First-principles data

We ran r2SCAN+U on Cs$_2$NpO$_2$F$_4$ (C2/m) and found that its site moments (Np) is 0.81 μB and its site moments (O) is -0.04 μB.
We ran r2SCAN on Ni$_2$ZnSi (P4/mmm) (remark: metallic, and in good metals electrons carry most of the heat) and found that its bulk over shear modulus is 2.58, its longitudinal sound speed is 5.93 km/s, its transverse sound speed is 3.00 km/s, its mean sound speed is 3.36 km/s, its Debye temperature is 446 K and its minimum lattice thermal conductivity is 1.3 W/(m K).